{"compound": "N_O defect in a-In-Ga-O (In/Ga = 2/1)", "system": "at an O site originally bonded to Ga at 1.83 Å, In at 2.03 Å, In at 2.11 Å", "method": "HSE06 (relaxed in HSE06)", "remark": "a learned potential made the glass; not checked against measurements, and a related check on crystals missed; one site in one model", "effective correlation energy U [eV]": 0.04}
{"compound": "AlN(10-10), with one NH2 on each top Al and one H on each top N", "system": "reaction N-AlEt2* + NH3 → N-AlEt(NH2)* + C2H6 (co-reactant's ligand exchange; following N-H* + AlEt3 → N-AlEt2* + C2H6; the grafted Al is bonded to one N and one NH2 of the surface), 0.93 nm² cell", "method": "ωB97M-V//r²SCAN+rVV10", "remark": "not checked against measurements", "precursor-state adsorption energy before reaction (negative = bound) [eV]": -0.42, "reaction energy with both reactants and products at infinite separation [eV]": -0.61, "energy change from the separated reactants to the separated products, at the energetically preferred site found [eV]": -1.23, "ΔE_rxn from the separated reactants to the adsorbed products, prior to desorption [eV]": -0.93, "desorption energy of the gas-phase product [eV]": 0.32}
{"compound": "oxidative reaction between the HO2⁻ ion and the Si–H bond of SiH(GeH3)F–H (model cluster for SiGe) in aqueous medium", "system": "3 further explicit waters, etchant at 1 mol/L, multistep oxidation", "method": "ωB97M-V/SMD//B3LYP-D4", "remark": "this method missed its lab check; the change with temperature is unreliable; probably too high, as this functional overestimates saddles with a long O-O bond", "maximum Gibbs energy rise from the reactants or any minimum to a later transition state at 80 °C [kJ/mol]": 75.6, "log10 of the Eyring rate constant per bond (s⁻¹) at 80 °C and 1 M etchant": 1.7}
{"compound": "Si(100)-(2×1), with one H on each dimer atom", "system": "C atom (in C4H10AlO; bonded to 3 H and C; one of 2 alike) of the adsorbed product of the step Si-H* + AlMe2(OiPr) → Si-AlMe(OiPr)* + CH4, coverage 0.85 per nm²", "method": "HSE06 ΔSCF on r²SCAN+rVV10 geometries", "remark": "not checked against measurements; the product may have lower forms", "chemical shift of the C 1s binding energy against C with 3 H and one C as neighbours in the free AlMe2(OiPr) molecule [eV]": -1.01}
{"compound": "NH2/NH-terminated amorphous Si3N4 (4.3 NH2/nm², 4.3 NH/nm²)", "system": "reaction N-H* + Hf(NMe2)4 → N-Hf(NMe2)3* + HNMe2 (Hf(NMe2)4 = tetrakis(dimethylamido)hafnium) at a full inhibitor layer of benzotriazole (bound by benzotriazole + NH2* → C6H4N3* + NH3; 3.4 per nm²), less one molecule per cell,, 1.16 nm² cell, gas at 10 Pa", "method": "transition-state theory on rev-vdW-DF2//r²SCAN+rVV10", "remark": "not checked against measurements; its edge-sharing tetrahedra may be unusually reactive; one patch of a glass that a learned potential made; the slab has a lower form; with estimated vibrations", "Arrhenius activation energy of the reaction from the adsorbed state at 250 °C [eV]": 1.72, "log k (base 10, k in s⁻¹) for the surface reaction from the adsorbed state at 250 °C": -8.1, "log10 of the back-reaction rate constant in s⁻¹ at 250 °C": 11.7, "log10 of the reactive sticking coefficient at 250 °C": -19.7}
{"compound": "Ir_2 on clean Ge(100)-p(2×2) with buckled dimers", "system": "lowest form found, including any reaction with the surface", "method": "r²SCAN+rVV10", "remark": "this method missed its lab check; may include a change of the surface itself; an atom lies within the surface; it reacts with the surface, and a lower structure may well be missing", "per-atom dissociation energy of the supported cluster into isolated adatoms [eV]": 1.17, "energy per metal atom referenced to the bulk phase of the metal [eV]": 0.72, "average energy per atom needed to remove all atoms of the cluster from the surface to vacuum as free atoms [eV]": 6.85}
{"compound": "amorphous Al2O3 with a surface OH density of 7.2 nm⁻²", "system": "C atom (bonded to 3 H and O) of intact adsorbed SiMe3(OMe), coverage 0.90 per nm²", "method": "HSE06 ΔSCF on r²SCAN+rVV10 geometries", "remark": "not checked against measurements; one small patch, and a learned potential made the glass; the surface is metastable, as it has a lower form", "core-level C 1s binding-energy shift (relative to C bonded to 3 H and O in gaseous SiMe3(OMe)) [eV]": 0.08}
{"compound": "In4AsP3", "space_group": "P-43m", "system": "interstitial N atom (N_i), an ordered alloy", "method": "r²SCAN+rVV10", "remark": "this charge state isn't settled", "d_min(N–P), q = +1 [Å]": 1.61}
{"compound": "h-BN", "space_group": "P6_3/mmc", "system": "Y atom occupying a B lattice site (Y_B)", "method": "HSE06 hybrid DFT", "d_min(Y–N), q = +1 [Å]": 2.09, "displacement of Y from the lattice site in charge state +1 [Å]": 1.24, "d_min(Y–N), q = 0 [Å]": 2.07, "displacement of Y from the lattice site in charge state 0 [Å]": 1.07, "d_min(Y–N), q = -1 [Å]": 2.11, "displacement of Y from the lattice site in charge state -1 [Å]": 1.13}
{"compound": "3-atom Nb nucleus on a Ru(0001) substrate", "system": "lowest form found, unreacted with the surface", "method": "r²SCAN+rVV10", "remark": "this method missed its lab check", "per-atom dissociation energy of the supported cluster into isolated adatoms [eV]": -0.10, "energy required to detach a single atom from the cluster onto the bare surface as an isolated adatom [eV]": -0.10, "energy per metal atom referenced to the bulk phase of the metal [eV]": 0.00, "average energy per atom needed to remove all atoms of the cluster from the surface to vacuum as free atoms [eV]": 6.76}
{"compound": "PtS2 monolayer supported on a polar α-In2Se3-like Ga2S3 monolayer", "system": "1×1 on 1×1 cells, the polar layer strained to fit, as the polar layer's dipole switches from away from PtS2 to toward it", "method": "HSE06 on r²SCAN+rVV10 geometries", "remark": "not checked against measurements", "change in conduction band offset (PtS2 CBM minus polar-layer CBM) [eV]": -1.663, "change in the mean on-site electrostatic potential of PtS2 referenced to that of the polar layer [V]": 1.680}
{"compound": "Si-O bond breaking by HF(aq) in SiO2 modeled as a Si(OSiH3)2Cl-OSiH3 cluster", "system": "3 further explicit waters, etchant at 1 mol/L, associative path", "method": "PBE0-D3(BJ)/SMD//B3LYP-D4", "remark": "this method missed its lab check; the change with temperature is unreliable", "log10 of the Eyring rate constant per bond (s⁻¹) at 80 °C and 1 M etchant": 2.3}
{"compound": "O-deficient site (V_O) with 2 F added, close to the a-HfO2/a-In2O3 interface", "system": "5.4 Å into the amorphous HfO2 from interface 1", "method": "HSE06 hybrid DFT", "remark": "one site in one model; a nearby site is lower; a lower state of another sort isn't counted; a lower structure may be missing; not checked against measurements", "passivation reaction energy referenced to F2 molecules, with the Fermi level at mid-gap of amorphous In2O3 (negative = exothermic) [eV]": -5.53, "E_pass for passivation with 2 HF molecules and H2 evolution, negative if exothermic, EF = midgap of amorphous In2O3 [eV]": 0.28}
{"compound": "Fe2P-type Pt2Ge", "space_group": "P-62m", "system": "r2SCAN structure", "method": "HSE06 hybrid DFT", "ballistic-limit conductance per cross-sectional area, current crossing the (0001) plane [×10¹⁵ S/m²]": 0.452, "ballistic-limit conductance per cross-sectional area, current crossing the (10-10) plane [×10¹⁵ S/m²]": 0.290, "ballistic-limit conductance per cross-sectional area, current crossing the (11-20) plane [×10¹⁵ S/m²]": 0.299, "ballistic-limit conductance per cross-sectional area, current crossing the (10-11) plane [×10¹⁵ S/m²]": 0.409}
{"compound": "the gas-phase reaction HfCl4 + cyclo[CH2SiH2CH2SiH2] → Hf(CH2SiH2CH2SiH2Cl)Cl3", "system": "second reactant: a molecular model of a carbosilane ring of two Si; surface modeled: a low-k organosilicate", "method": "transition-state theory with Eckart tunneling on CCSD(T)//ωB97X-D3(BJ)", "remark": "not checked against measurements; another of the model's groups binds in the highest saddle, which may lie too low; its basis overbinds saddles with such heavy atoms, so the barrier is probably too low", "log10 of the high-pressure-limit rate constant (cm³ molecule⁻¹ s⁻¹) at 100 °C": -28.7, "log10 of the high-pressure-limit rate constant (cm³ molecule⁻¹ s⁻¹) at 200 °C": -25.8, "log10 of the high-pressure-limit rate constant (cm³ molecule⁻¹ s⁻¹) at 300 °C": -23.8, "log10 of the high-pressure-limit rate constant (cm³ molecule⁻¹ s⁻¹) at 400 °C": -22.5}
{"compound": "Ba4Bi3", "space_group": "I-43d", "system": "r2SCAN structure", "method": "DFT (PBEsol)", "remark": "without dispersion, so weakly bound layers or chains may lie too far apart", "ballistic-limit conductance per cross-sectional area, current crossing the (001) plane [×10¹⁵ S/m²]": 0.169, "ballistic-limit conductance per cross-sectional area, current crossing the (110) plane [×10¹⁵ S/m²]": 0.164, "ballistic-limit conductance per cross-sectional area, current crossing the (111) plane [×10¹⁵ S/m²]": 0.165}